Simulation summary

We ran r2SCAN meta-GGA on Sr2ScPt3As4 (P-4m2) and found that its nearest neighbours (Pt–As) is 2.51 Å, its nearest neighbours (Sc–As) is 2.68 Å and its nearest neighbours (Sr–As) is 3.31 Å.

When CGe12Y20 (P2/m, monoclinic) is calculated with r2SCAN meta-GGA, the nearest neighbours (Y–C) is 2.46 Å and the nearest neighbours (Y–Ge) is 2.92 Å.

When C11H13ClN2O2 (P21, monoclinic) is calculated with r²SCAN+rVV10, the nearest neighbours (H–O) is 1.00 Å, the nearest neighbours (H–N) is 1.01 Å, the nearest neighbours (C–H) is 1.08 Å, the nearest neighbours (C–O) is 1.21 Å, the nearest neighbours (C–N) is 1.37 Å and the nearest neighbours (C–C) is 1.38 Å.

When Co5PdSe12 (C2/m, monoclinic) is calculated with r²SCAN+rVV10, the nearest neighbours (Co–Se) is 2.35 Å and the nearest neighbours (Pd–Se) is 2.49 Å.

We ran r2SCAN meta-GGA on MoV2W4 (P1, triclinic) and found that its nearest neighbours (V–W) is 2.66 Å, its nearest neighbours (W–Mo) is 2.67 Å and its nearest neighbours (W–W) is 2.69 Å.

When AuBa2Pd2 (C2/m, monoclinic) is calculated with r2SCAN meta-GGA, the nearest neighbours (Pd–Pd) is 2.64 Å, the nearest neighbours (Pd–Au) is 2.71 Å, the nearest neighbours (Ba–Pd) is 3.27 Å and the nearest neighbours (Ba–Au) is 3.36 Å.

We ran r2SCAN meta-GGA on Li2MgO4Pu (I-4m2, tetragonal) and found that its nearest neighbours (Mg–O) is 2.08 Å, its nearest neighbours (Pu–O) is 2.17 Å and its nearest neighbours (Li–O) is 2.21 Å.

We ran r2SCAN meta-GGA on B6Dy4O15 (C2/c, monoclinic) and found that its nearest neighbours (B–O) is 1.42 Å and its nearest neighbours (Dy–O) is 2.22 Å.